First-principles data

[DFT-HSE06] monoclinic IrCuAl₄ [C2/m]: bulk modulus B0 = 139 GPa
[DFT-PBEsol] MgGa2SiO6 [I4/m]: atomic volume = 9.5 Å^3/atom
[SevenNet-l3i5 (machine-learned potential)] TaCoGe [P4/nmm], -0.75% uniaxial strain along [001]: atomic volume = 14.4 Å^3/atom
[r2SCAN+rVV10] MoV2S6 [R-3], on the lattice of MoSn2S6: minimum optical phonon frequency ω_min at the Γ point (imaginary modes negative) = -145.1 cm⁻¹
[OFR2] ScCo2In [Cmmm]: N(E) within ~0.4 eV of EF = 0.500 states/eV per atom
[TPSS] hcp Sr: N(E) within ~0.2 eV of EF = 1.445 states/eV per atom, Fermi velocity averaged over the Fermi surface = 2.683 10⁵ m/s
[DFT-PBEsol] RbNaPtC2 [P3m1] (remark: doubtful): total (electronic + ionic) dielectric constant = 17.6
[DFT-r2SCAN] CsLi2AsBr6 [R-3]: atomic volume = 34.5 Å^3/atom
[DFT (LDA)] monoclinic ZrSe₂Cl₂ [C2/m] (remark: doubtful: it includes the strain energy of another functional's geometry): ΔEf = -1.47 eV atom⁻¹
[MACE-MPA-0 (machine-learned potential)] orthorhombic MoPAs [Cmc2₁], -2.25% biaxial strain in the (001) plane: minimum optical phonon frequency ω_min at the Γ point (imaginary modes negative) = 134.5 cm⁻¹
[MS2] MgGa2Te4 [P-42m]: ΔEf = -0.48 eV atom⁻¹
[revTPSS] trigonal MgTlO₆Br [P312]: ΔEf = -0.48 eV atom⁻¹
[DFT (LDA)] gamma′-Ni3Al [Pm-3m], +3.6% biaxial strain in the (110) plane: N(E) within ~0.2 eV of EF = 1.107 states/eV per atom, Fermi velocity averaged over the Fermi surface = 2.146 10⁵ m/s, strain energy = 34.92 meV/atom, average in-plane stress (σxx + σyy)/2 (tensile > 0) = 13.98 GPa
[DFT-PBEsol] RbMg4Sb3 [P4/mmm], at 2 GPa (remark: without LO-TO splitting): maximum zone-center phonon frequency (no LO-TO splitting) = 285 cm⁻¹
[SevenNet-0 (machine-learned potential)] tetragonal Na₂BiOF₅ [I4mm]: ΔEf = -1.97 eV atom⁻¹
[PET-MAD-S 1.6 (machine-learned potential)] rhombohedral Ba₄N₂FI [R3̄m]: atomic volume = 27.3 Å^3/atom